## NaLiTe in P4/nmm, (100) surface, 11.2 Å film
DFT (PBEsol) results
valence band maximum below the vacuum level: 4.63 eV

## scandium titanium oxide Sc2TiO5 in Cmcm, #63, (001) surface plane, thickness t = 15.0 Å
DFT (LDA) results
valence band maximum below the vacuum level: 7.51 eV

## (100)-oriented ordered GaP0.6As0.4 surface in Imm2, #44, thickness t = 5.9 Å
DFT (r2SCAN) results
valence band maximum below the vacuum level: 5.49 eV

## (100)-oriented Br2Cl4PdTl2 surface in I4/mmm, #139, thickness t = 10.4 Å
DFT (PBEsol) results
valence band maximum below the vacuum level: 6.82 eV

## ordered WS1.5Te0.5, nanosheet
HISS results
remark: doubtful
valence band maximum below the vacuum level: 6.43 eV

## (010)-oriented Al2O7Si2 surface in C2/m, #12, thickness t = 8.1 Å
WC results
valence band maximum below the vacuum level: 7.53 eV

## cesium vanadium molybdenum oxide CsVMo2O8 in P-3m1, #164, (10-10) surface plane, thickness t = 4.9 Å
DFT (PBEsol) results
valence band maximum below the vacuum level: 5.27 eV

## thallium copper selenide TlCu3Se2 in C2/m, #12, (100) surface plane, thickness t = 13.8 Å
DFT (r2SCAN) results
valence band maximum below the vacuum level: 3.97 eV

## lutetium molybdenum oxide Lu2MoO6 in I-42m, #121, (101) surface plane, thickness t = 15.4 Å
WC results
valence band maximum below the vacuum level: 6.40 eV

## (110)-oriented low-cristobalite AlO4P surface, thickness t = 5.1 Å
DFT (r2SCAN) results
valence band maximum below the vacuum level: 8.81 eV

## MnC2O6 in R-3, sheet, 1 layer
PBEsol+SOC results
valence band maximum below the vacuum level: 7.59 eV

## SSc2Te2 in Cm, #8, nanosheet, 2 layers thick
hybrid DFT (HSE06) results
remark: doubtful
valence band maximum below the vacuum level: 5.31 eV

## Cs2HgF4 in I4/mmm, (001) surface, 21.4 Å film
WC results
valence band maximum below the vacuum level: 4.83 eV

## lead ruthenium bismuth oxide Pb2RuBiO6, (001) thin film, ≈8-Å-thick layer with the outermost Pb substituted by Ba, indices in the ordered crystal's lattice basis
DFT (r2SCAN) results
valence band maximum below the vacuum level: 2.66 eV

## (10-10)-oriented intermetallic Ca2Pd surface in P-62m, #189, thickness t = 6.8 Å
HSE03+SOC results
remark: doubtful: this k-mesh is coarse for a metal
valence band maximum below the vacuum level: 2.83 eV

## (001)-oriented Cd3Cl2O2 surface in P2_1/c, #14, thickness t = 8.9 Å
DFT (LDA) results
valence band maximum below the vacuum level: 6.64 eV

## tin sulfide SnS in Cmc2_1, #36, nanosheet, 5 layers thick
rVV10 results
valence band maximum below the vacuum level: 4.68 eV
measured: SnS (Pnma): ionisation energy = 4.71 eV (single crystal, 300 K, XPS)

## cesium magnesium tin telluride Cs2MgSnTe4 in I-42m, #121, (100) surface plane, thickness t = 13.6 Å
LAK results
valence band maximum below the vacuum level: 5.51 eV

## InAl2As3 in Pmn21, (100) surface, 4.1 Å film
DFT (PBEsol) results
valence band maximum below the vacuum level: 5.51 eV

## potassium rhodium selenide KRhSe2 in P-3m1, #164, (10-10) surface plane, thickness t = 9.9 Å
TASK results
valence band maximum below the vacuum level: 3.78 eV

## silver chloride AgCl, (001) thin film, with a thickness of about 8 Å
DFT (PBEsol) results
valence band maximum below the vacuum level: 5.37 eV

## zinc molybdenum oxide ZnMoO4 in P2_1/c, #14, (010) surface plane, thickness t = 10.2 Å
hybrid DFT (HSE06) results
valence band maximum below the vacuum level: 8.74 eV

## strontium aluminum arsenide SrAl2As2 in P6_3/mmc, #194, (11-20) surface plane, thickness t = 8.0 Å
DFT (LDA) results
valence band maximum below the vacuum level: 3.68 eV

## SSeSn, neutral antisite sulfur on the selenium sublattice (SSe) in a sheet, 24-atom simulation cell
HISS results
valence band maximum below the vacuum level: 7.34 eV

## 3R-CCl2Lu2, nanosheet, 1 layer thick
rev-vdW-DF2 results
valence band maximum below the vacuum level: 5.85 eV

## (11-20)-oriented CScTeY surface in P6_3mc, #186, thickness t = 3.7 Å
hybrid DFT (HSE06) results
remark: doubtful: this k-mesh is coarse for a metal
valence band maximum below the vacuum level: 4.70 eV

## (110)-oriented BeSb2Si surface in I-42d, #122, thickness t = 10.2 Å
DFT (r2SCAN) results
valence band maximum below the vacuum level: 4.92 eV

## BeGeAs2 in I-42d, (110) surface, 11.4 Å film
DFT (LDA) results
valence band maximum below the vacuum level: 5.08 eV

## IrAsTe in P21/c, (010) surface, 12.3 Å film
hybrid DFT (HSE06) results
valence band maximum below the vacuum level: 5.06 eV

## cesium copper fluoride CsCuF3 in P4/mbm, #127, (101) surface plane, thickness t = 6.7 Å
DFT (r2SCAN) results
valence band maximum below the vacuum level: 6.03 eV

## (100)-oriented InLaOSe2 surface in P4/nmm, #129, thickness t = 8.2 Å
hybrid DFT (HSE06) results
valence band maximum below the vacuum level: 5.22 eV

## cadmium hafnium fluoride CdHfF6, (001) thin film, thickness ~8 Å, H replacing the outermost F atoms
DFT (PBEsol) results
valence band maximum below the vacuum level: 6.96 eV